Compound & Symmetry & System & Theory & Remark & Result \\
\hline
TaNbS$_{5}$ & Pmn2$_{1}$, No. 31 & - & PBE0@PBE & - & calculated E$_{g}$ (direct) 2.607 eV \\
Hf$_{2}$Zr$_{3}$NbN$_{6}$ & P3m1, No. 156 & +3.6% shear strain between [1-100] and [0001] & GGA-PBEsol & - & calculated energy band gap 0.0 eV \\
ordered Cd$_{0.5}$Zn$_{0.5}$S & P3m1, No. 156 & - & GGA-PBE & - & volume 23 Å^3/atom \\
ordered HgSe$_{0.5}$Te$_{0.5}$ & P3m1, No. 156 & on the lattice of Cd2SeTe & PBE0 & doubtful: the k-mesh, or the interpolation on it, may be too coarse & calculated energy band gap 0.6 eV \\